α-cristobalite SiO₂(101) surface with 4.9 single silanol groups per nm², C atom (in C2H7NSi; bonded to 3 H and N; one of 2 alike) of the adsorbed product of the step O-SiH(NMe2)2* + H → O-SiH(NMe2)* + HNMe2 (earlier: SiH(NMe2)3 binds at O-H and loses NMe2 as HNMe2), adsorbed at a surface density of 0.61 × 10¹⁴ per cm² by PBEsol ΔSCF on r2SCAN+rVV10 geometries (remark: its lab check passed, but had no case like this; the product may have lower forms) => C 1s binding energy (referenced to the vacuum level of the adsorbate-free surface, calibrated to one measured line) 291.30 eV